Simulation summary

| compound | space group | method | ΔH_f [eV/atom] |
|---|---|---|---|
| C5H4O2S3 | P21/c | r2SCAN+rVV10 | -0.11 |
| YPd7 | Fm-3m | r2SCAN meta-GGA | -0.45 |
| Pd4Y2GeSi3 | P-4m2 | r2SCAN meta-GGA | -0.89 |
| AlNi9Ta2 | P4/mmm | r2SCAN meta-GGA | -0.35 |